Calculated properties

According to DFT-r2SCAN, Ga in place of Ge or Si at the interface of Si0.75Ge0.25 on Si(110) (1.19×10¹⁴ per cm²) (remark: the alloy is an ordered stand-in) has a segregation energy (from the interior of Si) of -0.13 eV, a segregation energy (from the interior of Si0.75Ge0.25) of 0.01 eV and a partition energy (inside Si0.75Ge0.25 less inside Si) of -0.14 eV.